DFT results

- fcc Cu Σ9 (221)[11̄0] symmetrical tilt grain boundary with N impurity, most favorable interstitial site, 1 solute per 0.77 nm² of boundary: DFT-r2SCAN (remark: this method missed its lab check) E_seg vs. interstitial solute in bulk Cu (E_seg < 0: segregation favored) -0.58 eV